Calculated properties

* ordered MgTe0.75S0.25 in No. 215: vdW-DF3-opt2 shear modulus (VRH average) 13.60 GPa, Young's modulus (Voigt–Reuss–Hill average) 36.66 GPa, largest normal-mode wavenumber at the simulation cell's Brillouin-zone center 295.6 cm⁻¹, enthalpy of mixing ΔH_mix from the F-43m end members MgTe and MgS 32.23 meV/atom, Poisson's ratio νH in the Hill approximation 0.347, polycrystalline P-wave velocity 4.094 km/s